Computed values

| Compound | Space group | Functional | Result |
|---|---|---|---|
| Cr4Ir5Zn | P4/mmm | r2SCAN | mean Bader atomic volume of chromium 9.4 Å3; mean Bader atomic volume of iridium 17.6 Å3; mean Bader atomic volume of zinc 10.2 Å3 |
| La2NiRuO6 | R-3 | r2SCAN+U | mean Bader atomic volume of lanthanum 17.5 Å3; mean Bader atomic volume of nickel 8.3 Å3; mean Bader atomic volume of ruthenium 10.3 Å3; mean Bader atomic volume of oxygen 11.5 Å3 |
| ScTi3 | Pmm2 | r2SCAN | mean Bader atomic volume of scandium 13.4 Å3; mean Bader atomic volume of titanium 20.7 Å3 |
| Hf2CuAl3 | R-3m | r2SCAN | mean Bader atomic volume of hafnium 16.8 Å3; mean Bader atomic volume of copper 19.8 Å3; mean Bader atomic volume of aluminum 15.0 Å3 |
| KPtPS4 | I4/mcm | r2SCAN+rVV10 | mean Bader atomic volume of potassium 20.6 Å3; mean Bader atomic volume of platinum 26.3 Å3; mean Bader atomic volume of phosphorus 10.9 Å3; mean Bader atomic volume of sulfur 29.2 Å3 |
| Mg6RhSb2 | P-62m | r2SCAN | mean Bader atomic volume of magnesium 7.4 Å3; mean Bader atomic volume of rhodium 50.8 Å3; mean Bader atomic volume of antimony 49.9 Å3 |
| Sc2Pd3Zn2 | C2/m | r2SCAN | mean Bader atomic volume of scandium 10.7 Å3; mean Bader atomic volume of palladium 21.4 Å3; mean Bader atomic volume of zinc 15.3 Å3 |
| Ti3MnAl2 | Cmmm | r2SCAN | mean Bader atomic volume of titanium 11.6 Å3; mean Bader atomic volume of manganese 18.1 Å3; mean Bader atomic volume of aluminum 18.5 Å3 |
| MoCr2MnB4 | Pmm2 | r2SCAN | mean Bader atomic volume of molybdenum 12.3 Å3; mean Bader atomic volume of chromium 8.9 Å3; mean Bader atomic volume of manganese 9.1 Å3; mean Bader atomic volume of boron 8.0 Å3 |
| La4MnGa12 | Im-3m | r2SCAN | mean Bader atomic volume of lanthanum 22.0 Å3; mean Bader atomic volume of manganese 16.7 Å3; mean Bader atomic volume of gallium 21.0 Å3 |
| LiLa2Ni4Si3 | P-4m2 | r2SCAN | mean Bader atomic volume of lithium 3.2 Å3; mean Bader atomic volume of lanthanum 20.5 Å3; mean Bader atomic volume of nickel 16.3 Å3; mean Bader atomic volume of silicon 17.4 Å3 |
| Pd3Cu2Zn | P-3m1 | r2SCAN | mean Bader atomic volume of palladium 15.9 Å3; mean Bader atomic volume of copper 11.0 Å3; mean Bader atomic volume of zinc 10.7 Å3 |
| InTaSe2 | P-6m2 | r2SCAN | mean Bader atomic volume of indium 26.9 Å3; mean Bader atomic volume of tantalum 14.4 Å3; mean Bader atomic volume of selenium 24.8 Å3 |
| CsRbNbF6 | P-31c | r2SCAN | mean Bader atomic volume of cesium 38.4 Å3; mean Bader atomic volume of rubidium 28.9 Å3; mean Bader atomic volume of niobium 11.0 Å3; mean Bader atomic volume of fluorine 18.1 Å3 |
| Ce2Te7O17Br2 | P2/c | r2SCAN | mean Bader atomic volume of cerium 15.4 Å3; mean Bader atomic volume of tellurium 19.3 Å3; mean Bader atomic volume of bromine 37.9 Å3; mean Bader atomic volume of oxygen 15.3 Å3 |
| CsK2PdO2 | Pnnm | r2SCAN+rVV10 | mean Bader atomic volume of cesium 35.5 Å3; mean Bader atomic volume of potassium 20.2 Å3; mean Bader atomic volume of palladium 31.1 Å3; mean Bader atomic volume of oxygen 17.5 Å3 |
| C5H7N5O2S | P21/c | r2SCAN+rVV10 | mean Bader atomic volume of carbon 9.2 Å3; mean Bader atomic volume of hydrogen 6.5 Å3; mean Bader atomic volume of oxygen 18.3 Å3; mean Bader atomic volume of nitrogen 13.6 Å3; mean Bader atomic volume of sulfur 4.7 Å3 |
| Y4AuTe3 | Cmmm | r2SCAN+rVV10 | mean Bader atomic volume of yttrium 16.8 Å3; mean Bader atomic volume of gold 38.7 Å3; mean Bader atomic volume of tellurium 40.6 Å3 |
| RbAg2AsCl8 | P-1 | r2SCAN+rVV10 | mean Bader atomic volume of rubidium 27.3 Å3; mean Bader atomic volume of silver 20.2 Å3; mean Bader atomic volume of arsenic 12.4 Å3; mean Bader atomic volume of chlorine 27.9 Å3 |
| Rb4Mn3SnCl12 | Im-3m | r2SCAN+U+rVV10 | mean Bader atomic volume of rubidium 29.3 Å3; mean Bader atomic volume of manganese 11.2 Å3; mean Bader atomic volume of tin 19.5 Å3; mean Bader atomic volume of chlorine 31.4 Å3 |
| Ra2YRuO6 | Fm-3m | r2SCAN | mean Bader atomic volume of radium 24.8 Å3; mean Bader atomic volume of yttrium 11.9 Å3; mean Bader atomic volume of ruthenium 9.8 Å3; mean Bader atomic volume of oxygen 13.2 Å3 |
| Ba2LaAg2TaO8 | P4/mmm | r2SCAN | mean Bader atomic volume of silver 14.3 Å3; mean Bader atomic volume of barium 23.4 Å3; mean Bader atomic volume of lanthanum 17.4 Å3; mean Bader atomic volume of tantalum 9.2 Å3; mean Bader atomic volume of oxygen 13.1 Å3 |
| AuIn2S | R-3m | r2SCAN | mean Bader atomic volume of gold 26.0 Å3; mean Bader atomic volume of indium 18.5 Å3; mean Bader atomic volume of sulfur 24.4 Å3 |
| CoNiSb4 | P2/m | r2SCAN | mean Bader atomic volume of cobalt 13.5 Å3; mean Bader atomic volume of nickel 14.0 Å3; mean Bader atomic volume of antimony 24.1 Å3 |
| La3Ni3Sb4 | I-43d | r2SCAN | mean Bader atomic volume of lanthanum 21.7 Å3; mean Bader atomic volume of nickel 16.1 Å3; mean Bader atomic volume of antimony 30.0 Å3 |
| Na3Y2ScSe6 | C2/m | r2SCAN+rVV10 | mean Bader atomic volume of sodium 9.4 Å3; mean Bader atomic volume of yttrium 14.9 Å3; mean Bader atomic volume of scandium 11.0 Å3; mean Bader atomic volume of selenium 37.1 Å3 |
| CaReO3 | Imm2 | r2SCAN | mean Bader atomic volume of calcium 12.5 Å3; mean Bader atomic volume of rhenium 16.0 Å3; mean Bader atomic volume of oxygen 16.7 Å3 |
| Sr3Ni2Si3 | Cmcm | r2SCAN | mean Bader atomic volume of strontium 20.1 Å3; mean Bader atomic volume of nickel 18.9 Å3; mean Bader atomic volume of silicon 26.1 Å3 |
| LaNiPdP2 | P4/nmm | r2SCAN | mean Bader atomic volume of lanthanum 19.5 Å3; mean Bader atomic volume of nickel 11.9 Å3; mean Bader atomic volume of palladium 16.9 Å3; mean Bader atomic volume of phosphorus 17.3 Å3 |
| NiSbTe | Pmn2_1 | r2SCAN | mean Bader atomic volume of nickel 13.5 Å3; mean Bader atomic volume of antimony 24.9 Å3; mean Bader atomic volume of tellurium 27.6 Å3 |
| C5H9N2O8Tb | C222_1 | r2SCAN+rVV10 | mean Bader atomic volume of nitrogen 17.5 Å3; mean Bader atomic volume of hydrogen 4.6 Å3; mean Bader atomic volume of terbium 13.3 Å3; mean Bader atomic volume of carbon 6.5 Å3; mean Bader atomic volume of oxygen 15.4 Å3 |
| TaAsPCl13 | Cmc2_1 | r2SCAN+rVV10 | mean Bader atomic volume of tantalum 10.7 Å3; mean Bader atomic volume of arsenic 18.3 Å3; mean Bader atomic volume of phosphorus 5.8 Å3; mean Bader atomic volume of chlorine 30.8 Å3 |